| formula | system | theory | remark | shortest pseudocubic lattice parameter [Å] | middle pseudocubic lattice parameter [Å] | largest of the three pseudocubic cell lengths [Å] |
|---|---|---|---|---|---|---|
| orthorhombic antipolar HfO2 (space group No. 61, Pbca) containing silicon on 18.8% of its cation sites | zero external stress, random alloy modelled by one Hf26Si6O64 SQS | r2SCAN | not checked against measurements | 4.963 | 5.060 | 5.148 |
| antipolar Pbca phase of ZrO2 with Al substituted on 6.25% of the cation sites and 1.56% of the O sites vacant for charge compensation | zero external stress, random alloy modelled by one Zr30Al2O63 SQS | r2SCAN | not checked against measurements | 5.033 | 5.091 | 5.238 |
| antipolar Pbca phase of ZrO2 with Gd substituted on 6.25% of the cation sites and 1.56% of the O sites vacant for charge compensation | zero external stress, random alloy modelled by one Zr30Gd2O63 SQS | PBEsol | not checked against measurements | 5.042 | 5.103 | 5.263 |
| Mg-doped tetragonal (P42/nmc) ZrO2 with Mg on 3.12% of cation sites and compensating vacancies on 1.56% of O sites | -2% biaxial strain relative to the polar phase's (111) plane, lowest-energy orientation for this phase, one Zr31MgO63 SQS cell | r²SCAN+rVV10 | not checked against measurements | 5.067 | 5.068 | 5.190 |
| antipolar orthorhombic (Pbca) ZrO2 with Ti on 25% of the cation sites | stress-free, one quasi-random Zr24Ti8O64 cell | r²SCAN+rVV10 | not checked against measurements | 4.946 | 5.015 | 5.187 |
| monoclinic (P21/c) HfO2 with Zr on 25% of the cation sites, with the dopants filling adjacent cation planes in turn, normal to the polar phase's c axis | stress-free, Hf24Zr8O64 cell | r2SCAN | - | 5.123 | 5.193 | 5.303 |
| P21/c monoclinic phase of Hf0.25Zr0.75O2 with Sr dopants at 3.12% of cation sites and charge-neutralizing O vacancies at 1.56% of sites | zero external stress, random alloy modelled by one Zr24Hf7SrO63 SQS | HSE06 | not checked against measurements | 5.155 | 5.208 | 5.328 |
| P21/c monoclinic phase of HfO2 with Ba dopants at 3.12% of cation sites and charge-neutralizing O vacancies at 1.56% of sites | -1% biaxial strain relative to the polar phase's (001) plane, lowest-energy orientation for this phase, one Hf31BaO63 SQS cell | PBEsol | not checked against measurements | 4.970 | 5.196 | 5.310 |
| monoclinic HfO2 (space group P21/c) with 12.5% Ce on the cation sublattice, the dopants stacked plane by plane in adjacent cation planes perpendicular to the c axis of the polar phase | no applied stress or strain, modeled with a Hf28Ce4O64 cell | LDA | - | 5.101 | 5.195 | 5.256 |
| Si-doped monoclinic ZrO2 (P21/c) with 6.25% of cation sites doped and uncompensated O vacancies on 1.56% of O sites | zero external stress, random alloy modelled by one Zr30Si2O63 SQS | r2SCAN | not checked against measurements | 5.148 | 5.181 | 5.373 |
| Y-substituted Pbca HfO2 (6.25% of cation sites) carrying both compensating (1.56%) and uncompensated (3.12%) vacancies on the O sublattice | zero external stress, random alloy modelled by one Hf30Y2O61 SQS | r²SCAN+rVV10 | not checked against measurements | 5.023 | 5.046 | 5.235 |
| Hf0.5Zr0.5O2:Ti (37.5 cat%) in the monoclinic P21/c phase | zero external stress, random alloy modelled by one Ti12Hf10Zr10O64 SQS | HSE06 | not checked against measurements | 5.028 | 5.051 | 5.271 |
| tetragonal (P42/nmc) HfO2 with Al on 12.5% of the cation sites, Ti on 6.25% of the cation sites and compensating vacancies on 3.12% of the O sites | stress-free, one quasi-random Hf26Al4Ti2O62 cell | r²SCAN+rVV10 | not checked against measurements; the tetragonal cell is distorted, and is tetragonal only on average | 5.014 | 5.020 | 5.154 |
| titanium-doped o-Hf0.5Zr0.5O2 (Pbcn), dopant content 6.25% of cation sites | +3% biaxial strain relative to the polar phase's (111) plane, lowest-energy orientation for this phase, one Hf15Zr15Ti2O64 SQS cell | r²SCAN+rVV10 | not checked against measurements | 5.016 | 5.180 | 5.561 |
| monoclinic (P21/c) Hf0.5Zr0.5O2 with Ti on 12.5% of the cation sites | clamped to the polar phase's (111) plane at 0% biaxial strain, in its own lowest orientation, one quasi-random Hf14Zr14Ti4O64 cell | r2SCAN | not checked against measurements; the monoclinic phase is strongly distorted | 5.054 | 5.153 | 5.398 |
| tetragonal (P42/nmc) ZrO2 with Ge on 3.12% of the cation sites and uncompensated vacancies on 1.56% of the O sites | stress-free, one quasi-random Zr31GeO63 cell | LDA | not checked against measurements | 5.032 | 5.032 | 5.099 |
| m-phase HfO2 (P21/c), uncompensated V_O site fraction 1.56% | in-plane lattice fixed to that of the (111)-oriented polar phase under 0% biaxial strain, own lowest-energy orientation, Hf32O63 supercell | r²SCAN+rVV10 | not checked against measurements; the monoclinic phase is strongly distorted | 5.045 | 5.163 | 5.382 |
| monoclinic ZrO2 (space group P21/c) with 12.5% Ce on the cation sublattice, the dopants stacked plane by plane in adjacent cation planes perpendicular to the c axis of the polar phase | no applied stress or strain, modeled with a Zr28Ce4O64 cell | r²SCAN+rVV10 | - | 5.173 | 5.283 | 5.326 |
| non-polar orthorhombic (Pbcn) HfO2 with Zr on 50% of the cation sites, with the dopants filling adjacent cation planes in turn, normal to the polar phase's c axis | stress-free, Hf16Zr16O64 cell | r2SCAN | - | 4.946 | 5.228 | 5.732 |
| lanthanum and gallium co-doped monoclinic ZrO2 (P21/c) on 6.25% and 6.25% of cation sites respectively, with 3.12% of O sites vacant for charge compensation | zero external stress, random alloy modelled by one Zr28La2Ga2O62 SQS | HSE06 | not checked against measurements | 5.166 | 5.207 | 5.334 |
| antipolar Pbca phase of Hf0.5Zr0.5O2 with Ba substituted on 6.25% of the cation sites and 3.12% of the O sites vacant for charge compensation | zero external stress, random alloy modelled by one Hf15Zr15Ba2O62 SQS | r2SCAN | not checked against measurements | 5.027 | 5.144 | 5.298 |
| P21/c monoclinic phase of ZrO2 with Gd dopants at 6.25% of cation sites and charge-neutralizing O vacancies at 1.56% of sites | +2% biaxial strain relative to the polar phase's (111) plane, lowest-energy orientation for this phase, one Zr30Gd2O63 SQS cell | r²SCAN+rVV10 | not checked against measurements | 5.016 | 5.154 | 5.353 |
| Hf0.5Zr0.5O2:Si (6.25 cat%) in the monoclinic P21/c phase | +2% biaxial strain relative to the polar phase's (001) plane, lowest-energy orientation for this phase, one Hf15Zr15Si2O64 SQS cell | LDA | not checked against measurements | 5.062 | 5.079 | 5.331 |
| monoclinic (P21/c) ZrO2 | clamped to the polar phase's (011) plane at -1% biaxial strain, in its own lowest orientation | r2SCAN | not checked against measurements | 5.145 | 5.233 | 5.425 |
| tetragonal (P42/nmc) HfO2 with Sr on 6.25% of the cation sites and compensating vacancies on 3.12% of the O sites | clamped to the polar phase's (111) plane at 0% biaxial strain, in its own lowest orientation, one quasi-random Hf30Sr2O62 cell | r²SCAN+rVV10 | not checked against measurements; the tetragonal cell is distorted, and is tetragonal only on average | 5.097 | 5.123 | 5.156 |
| P42/nmc tetragonal ZrO2 containing 6.25% cerium on the metal sites | -3% biaxial strain relative to the polar phase's (001) plane, lowest-energy orientation for this phase, one Zr30Ce2O64 SQS cell | LDA | not checked against measurements | 4.892 | 5.072 | 5.168 |
| P21/c monoclinic phase of ZrO2 with Fe dopants at 12.5% of cation sites and charge-neutralizing O vacancies at 3.12% of sites | zero external stress, random alloy modelled by one Zr28Fe4O62 SQS | HSE06 | not checked against measurements | 5.118 | 5.178 | 5.296 |
| antipolar Pbca HfO2 co-doped with 3.12% Y and 3.12% Sc on the cation sublattice and charge-compensated by 1.56% vacancies on the O sublattice | zero external stress, random alloy modelled by one Hf30YScO63 SQS | LDA | not checked against measurements | 4.960 | 5.022 | 5.180 |
| monoclinic (P21/c) Hf0.5Zr0.5O2 with Pb on 9.38% of the cation sites and compensating vacancies on 4.69% of the O sites | stress-free, one quasi-random Zr15Hf14Pb3O61 cell | PBEsol | not checked against measurements | 5.164 | 5.179 | 5.332 |
| tetragonal (P42/nmc) ZrO2 with La on 6.25% of the cation sites and compensating vacancies on 1.56% of the O sites | clamped to the polar phase's (001) plane at -3% biaxial strain, in its own lowest orientation, one quasi-random Zr30La2O63 cell | r²SCAN+rVV10 | not checked against measurements | 4.934 | 5.141 | 5.283 |
| tetragonal (P42/nmc) Hf0.5Zr0.5O2 with N on 9.38% of the anion sites and compensating vacancies on 4.69% of the O sites | stress-free, one quasi-random Hf16Zr16O55N6 cell | r²SCAN+rVV10 | not checked against measurements | 5.071 | 5.078 | 5.133 |
| P21/c HfO2 with 3.12% of the cations replaced by Sc and 3.12% by Ta | zero external stress, random alloy modelled by one Hf30ScTaO64 SQS | PBEsol | not checked against measurements | 5.092 | 5.169 | 5.267 |